Simulation summary

β-Si₃N₄(0001) surface with 6.0 NH₂/nm² and 6.0 NH/nm², reaction Hf-N-H* + Si2Cl6 → Hf-N-Si(SiCl3)Cl2* + HCl (next cycle's ligand exchange; following N-H* + HfCl4 → N-HfCl3* + HCl and then N-HfCl3* + NH3 → N-HfCl2(NH2)* + HCl and then N-HfCl2(NH2)* + NH3 → N-HfCl(NH2)2* + HCl and then N-HfCl(NH2)2* + NH3 → N-Hf(NH2)3* + HCl; the grafted Hf is bonded to one N and two NH2 of the surface; SiCl3 = trichlorosilyl), in-plane supercell area 1.50 nm² by HSE06-D3(BJ)//r2SCAN+rVV10 (remark: not checked against measurements) => adsorption energy before reaction (negative if bound) -1.98 eV, reaction energy (from the separated reactants to the separated products) -0.74 eV, reaction energy (from the separated reactants to the separated products, at the best site found) -1.44 eV
Si(111) surface with each topmost Si atom bonded to one H atom, etch step (*Si)GeHF2 + HF(g) → *SiH + GeHF3(g) (HF breaking the last Ge-Si back bond), A_cell = 1.15 nm² by HSE06-D3(BJ)//r2SCAN+rVV10 (remark: not checked against measurements) => adsorption energy before reaction (negative if bound) -0.33 eV, reaction energy (from the separated reactants to the separated products) 0.12 eV, reaction energy (from the separated reactants to the adsorbed products, before desorption) -0.08 eV, desorption energy of the gaseous product 0.20 eV
chlorinated α-Al₂O₃(0001) (terminal Cl: 5.1 nm⁻², bridging OH: 5.1 nm⁻²), etch step *AlCl + HCl(g) → *AlCl-Cl + H (on 1 Cl) (HCl splitting its H-Cl bond), A_cell = 1.37 nm² by RPBE//r2SCAN+rVV10 (remark: not checked against measurements) => adsorption energy before reaction (negative if bound) 0.41 eV, energy of the same dissociation (from the separated reactants to its lowest product found, which may be bonded otherwise than in the equation) 0.60 eV
α-cristobalite SiO₂ cut along the (101) plane and hydroxylated to 4.9 Q³ Si–OH groups per nm², etch step (*O)SiF3 + H2O(g) → *OH + SiF3(OH)(g) (H2O breaking the last Si-O back bond), A_cell = 1.63 nm² by r2SCAN+rVV10 (remark: not checked against measurements) => adsorption energy before reaction (negative if bound) -0.60 eV, reaction energy (from the separated reactants to the separated products) 0.36 eV, reaction energy (from the separated reactants to the adsorbed products, before desorption) -0.35 eV, desorption energy of the gaseous product 0.71 eV
Si0.5Ge0.5(100), with OH on each dimer's Si and H on its Ge, on alternate sides of the row, etch step (*Ge)(*GeH)(*Si)Si(OH) + HF(g) → (*GeH)(*Si)SiF(OH) + *GeH (HF breaking the Si-Ge back bond), at the Si that starts bonded to O at 1.66, Si at 2.36, Ge at 2.39 and Ge at 2.47 Å, whose 2.39 Å bond breaks, 1.22 nm² cell by HSE06-D3(BJ)//r2SCAN+rVV10 with a ωB97M-V cluster correction (remark: not checked against measurements; one random arrangement of the alloy) => adsorption energy before reaction (negative if bound) -0.63 eV, reaction energy (from the separated reactants to the product) -0.76 eV
otherwise H-terminated 4H-SiC(0001), reaction SiCl3CH3(g) → SiCl2CH3* + Cl* (dissociative adsorption) at two neighbouring top atoms (bare Si and bare Si), in-plane supercell area 0.98 nm² by ωB97M-V//r2SCAN+rVV10 (remark: not checked against measurements; a structure isn't fully relaxed; its electronic state is in doubt) => adsorption energy before reaction (negative if bound) -0.40 eV
(2×1)-reconstructed Ge(100) surface with each dimer atom capped by a single Cl, etch step (*Ge)2(*GeCl)GeCl + HF(g) → (*Ge)2GeClF + *GeHCl (HF breaking the Ge-Ge dimer bond), A_cell = 1.28 nm² by HSE06-D3(BJ)//r2SCAN+rVV10 (remark: not checked against measurements) => adsorption energy before reaction (negative if bound) -0.16 eV, reaction energy (from the separated reactants to the product) 0.50 eV, reaction energy (from the separated reactants to the product, at the best site found) 0.40 eV
Ga-adatom-stabilized clean GaN(0001̄)-(2×2) surface, reaction Ga(CH3)3(g) → Ga(CH3)2* + CH3* (dissociative adsorption; Ga(CH3)2 goes to the N rest atom and CH3 to the Ga adatom) at an adatom and the nearest rest atom (bare Ga and bare N), in-plane supercell area 1.05 nm² by ωB97M-V//r2SCAN+rVV10 (remark: not checked against measurements) => adsorption energy before reaction (negative if bound) -2.47 eV, reaction energy (from the separated reactants to the product) -3.85 eV
AlF₃ (amorphous), ligand transfer F* + Hhfac → hfac* + HF, which hands hfac to a top Al atom (originally bonded to 5 F), 1.39 nm² slab cell by ωB97M-V//r2SCAN+rVV10 (remark: not checked against measurements; one site of one small amorphous model) => adsorption energy before reaction (negative if bound) -1.69 eV, reaction energy (from the separated reactants to the adsorbed products, before desorption) -0.17 eV, reaction energy (from the separated reactants to the separated products, in the surface's lowest form found) -0.45 eV
bare (001) surface of monoclinic HfO₂, etch step Cl2(g) → Cl (on 1 Hf and 1 O) + Cl (on 2 Hf) (Cl2 breaking its Cl-Cl bond), 1.06 nm² slab cell by rev-vdW-DF2//r2SCAN+rVV10 (remark: not checked against measurements; the surface is metastable, as it has a lower form) => adsorption energy before reaction (negative if bound) -0.70 eV, reaction energy (from the separated reactants to the product) -1.51 eV
(110)-oriented MgF₂ surface, ligand transfer F* + BCl3 → Cl* + BFCl2, which hands Cl to a top Mg atom (originally bonded to 5 F), 1.58 nm² slab cell by ωB97M-V//r2SCAN+rVV10 (remark: not checked against measurements) => adsorption energy before reaction (negative if bound) -0.85 eV
bare rutile TiO2(110), etch step CF4(g) → CF3 (on 1 O and 1 Ti) + F (on 1 Ti) (CF4 breaking its C-F bond), 1.15 nm² cell by r2SCAN+rVV10 (remark: not checked against measurements; sensitive to the slab's thickness) => adsorption energy before reaction (negative if bound) -0.43 eV, reaction energy (from the separated reactants to the product) -1.80 eV
clean (010) facet of α-MoO₃, ligand transfer O* + SF4 → O-SF3* + F*, which hands F to a top Mo atom (originally bonded to 6 O), 1.29 nm² slab cell by rev-vdW-DF2//r2SCAN+rVV10 (remark: not checked against measurements; the slab may be too thin) => adsorption energy before reaction (negative if bound) -0.23 eV, reaction energy (from the separated reactants to the product) 0.39 eV, reaction energy (from the separated reactants to the product, at the best site found) 0.29 eV
hydroxylated monoclinic ZrO2(-111), with 4.5 bridging OH per nm², reaction O-H* + Hf(NMe2)4 → O-Hf(NMe2)3* + HNMe2 (first ligand exchange), 1.33 nm² cell by HSE06-D3(BJ)//r2SCAN+rVV10 (remark: not checked against measurements) => adsorption energy before reaction (negative if bound) -3.18 eV, reaction energy (from the separated reactants to the separated products) -3.16 eV, reaction energy (from the separated reactants to the separated products, at the best site found) -3.50 eV, reaction energy (from the separated reactants to the adsorbed products, before desorption) -3.71 eV, desorption energy of the gaseous product 0.55 eV
Pt(111) surface, no adsorbates or surface termination groups, reaction RuO4 → RuO3* + O* (dissociative adsorption), in-plane supercell area 1.07 nm² by rev-vdW-DF2//r2SCAN+rVV10 (remark: not checked against measurements; a structure isn't fully relaxed; its electronic state is in doubt) => adsorption energy before reaction (negative if bound) -1.77 eV
AlOF (amorphous), ligand transfer F* + BCl3 → Cl* + BFCl2, which hands Cl to a top Al atom (originally bonded to 4 F and 2 O), 1.39 nm² slab cell by r2SCAN+rVV10 (remark: not checked against measurements; one site of one small amorphous model; the starting site has a lower form) => adsorption energy before reaction (negative if bound) -0.63 eV, reaction energy (from the separated reactants to the separated products) -0.27 eV, reaction energy (from the separated reactants to the adsorbed products, before desorption) -0.94 eV, desorption energy of the gaseous product 0.67 eV
H-covered pseudomorphic Si₀.₇₅Ge₀.₂₅(001)-2×1 with the in-plane lattice of Si, film strain −1.0%, reaction PH3(g) + H* → PH2* + H2(g) (exchange with a surface group; the two bonds swap partners) at a surface Si atom, in-plane supercell area 2.36 nm² by HSE06-D3(BJ)//r2SCAN+rVV10 (remark: not checked against measurements; one random arrangement of the alloy) => adsorption energy before reaction (negative if bound) -0.31 eV, reaction energy (from the separated reactants to the separated products) -0.36 eV, reaction energy (from the separated reactants to the adsorbed products, before desorption) -0.42 eV, desorption energy of the gaseous product 0.06 eV